Calculated properties

We ran PBEsol+DMFT on VRu2Zn (space group Immm) and found that its maximum long-time d-shell magnetic moment in the paramagnetic phase is 0.138 μ_B, its largest equal-time local magnetic moment of any d shell is 1.746 μ_B and its quasiparticle mass enhancement is 1.199.
When the (001) surface of NpN (space group Fm-3m) (14.4 Å film) is calculated with DFT-PBEsol, the density of states N(E) averaged over approximately E_F ± 0.2 eV is 2.299 states/eV per atom and the spin polarization near E_F is 78.96 %.
We ran EAM (force field) on Ag2Au6Al (space group Immm) and found that its bulk elastic modulus is 143 GPa.
When the (001) surface of Ti2TaSi6 (space group C222) (6.5 Å film) is calculated with HSE03 (remark: doubtful: it includes the strain energy of another functional's geometry), the surface energy per unit area is 2.24 J m-2.
We ran DFT-PBEsol on a neutral vacancy on the Ge sublattice (VGe) (next to 2 Ge, 1 Mo and 5 Pt) in MoPt2SiGe2 (space group Pmc21) (24-atom simulation cell, with respect to the elemental phases) and found that its formation energy is 2.39 eV.
When the (11-20) facet of KBiSSe (space group R3m) (thickness t = 8.3 Å) is calculated with DFT-HSE06, the ionization potential is 4.84 eV.
When the (11-20) facet of sodium peroxide (space group P63/mmc) (thickness t = 3.7 Å) is calculated with HISS, the conduction band minimum below the vacuum level is 0.75 eV.
When Ni substituting for Au in Ti2VAu (space group P4/mmm) (1 in 8) is calculated with DFT-r2SCAN, the density of states N(E) averaged over approximately E_F ± 0.4 eV is 1.114 states/eV per atom.
When Ce2SeF4 (space group R-3m) is calculated with r²SCAN-L, the maximum local spin moment is 0.951 μ_B.
When Li replacing Cd (LiCd) in Mg2CdHgSe4 (space group P3m1) (1/4 substitution) is calculated with DFT-r2SCAN, the substitutional energy is 0.10 eV.
When the (100) facet of ScNiSn (space group Pnma) (thickness t = 9.9 Å) is calculated with HSE12, the density of states N(E) averaged over approximately E_F ± 0.2 eV is 0.258 states/eV per atom.
When Nb7C3N4 (space group P-6m2) is calculated with DFT-r2SCAN, the density of states N(E) averaged over approximately E_F ± 0.4 eV is 0.443 states/eV per atom.
When the (10-11) facet of magnesium zirconate (space group R-3) (thickness t = 8.8 Å) is calculated with DFT (LDA), the conduction band minimum below the vacuum level is 2.99 eV.
When Nb replacing W (NbW) (next to 6 Mo and 2 W) in W5Mo7 (space group C2/m) (1/15 substitution) is calculated with PET-OMat-S (machine-learned potential), the substitutional energy is -0.33 eV.
We ran DFT-r2SCAN on Bi replacing Ca (BiCa) in CaMnF6 (space group P312) (1/6 substitution) and found that its total spin moment m_s of the cell is 19 μ_B and its maximum local spin moment is 2.724 μ_B.
We ran sX-LDA on the (11-20) facet of cadmium cyanamide (space group R-3m) (thickness t = 5.3 Å) and found that its calculated smallest direct gap is 2.837 eV.